First-principles data

clean (110) surface of tungsten, reaction MoCp2H2 → MoH(C5H5)2* + H* (MoCp2H2 = bis(cyclopentadienyl)dihydridomolybdenum) at a full inhibitor layer of acetic acid (bound by AcOH → C2H3O2* + ½ H2; 7.4 per nm²), less one molecule per cell,, A = 1.48 nm² per cell by optB88-vdW//r²SCAN+rVV10 (remark: not checked against measurements; from a constrained structure, not a true saddle; its electronic state is in doubt; the inhibitors move aside, over an unknown barrier) -> transition-state energy (relative to the separated reactants) 2.90 eV, activation barrier (from the adsorbed state) 3.46 eV, shift of the transition-state energy by the inhibitor (inhibited less uninhibited surface, each at its best site) 7.17 eV